r2SCAN gives Y4Co3NiSn2 [Cm] a mean bond length at the Ni site for 9-fold coordination of 2.773 Å and a mean bond length at the Co site for 9-fold coordination of 2.771 Å.